Simulation summary

InGa2As3 (Imm2, orthorhombic), uniaxial strain ε = +1.5% along [001]; PBE (remark: without LO-TO splitting); highest optical phonon frequency at Γ: 244 cm-1
Cd6SeTe5 (Cm); PBEsol (remark: without LO-TO splitting); highest optical phonon frequency at Γ: 173 cm-1
PbSi3C4 (Cm, monoclinic); PET-MAD-S 1.6 (machine-learned potential) (remark: without LO-TO splitting); highest optical phonon frequency at Γ: 856 cm-1
Ag4MgGe (P-6m2, hexagonal); SevenNet-l3i5 (machine-learned potential) (remark: without LO-TO splitting); highest optical phonon frequency at Γ: 241 cm-1
cubic TiC, under biaxial strain of +1% in the (111) plane; PET-OMat-S (machine-learned potential) (remark: without LO-TO splitting); highest optical phonon frequency at Γ: 454 cm-1
AlGaAs2 (P-4m2), on the lattice of AlGaP2; LDA (remark: without LO-TO splitting); highest optical phonon frequency at Γ: 426 cm-1
InGaAs2 (P3m1); r2SCAN (remark: without LO-TO splitting); highest optical phonon frequency at Γ: 246 cm-1
rock-salt NbC (Fm-3m, cubic), at 3 GPa; RPBE (remark: without LO-TO splitting); highest optical phonon frequency at Γ: 522 cm-1; vs experiment: NbC (Fm-3m) at ambient pressure: zone-centre TO phonon = 17 THz, or 567 cm⁻¹ (zone-centre optical mode, TO and LO not distinguished)
SiGeO4 (Cmmm, orthorhombic); PBEsol (remark: without LO-TO splitting); highest optical phonon frequency at Γ: 872 cm-1
Na2MgCd (P6_3/mmc, hexagonal); PBE (remark: without LO-TO splitting); highest optical phonon frequency at Γ: 228 cm-1
CuAu-ordered InGaSb2, uniaxial strain ε = -2.4% along [100]; MACE-MPA-0 (machine-learned potential) (remark: without LO-TO splitting); highest optical phonon frequency at Γ: 196 cm-1
B2 ScIr (Pm-3m); PBEsol (remark: without LO-TO splitting); highest optical phonon frequency at Γ: 214 cm-1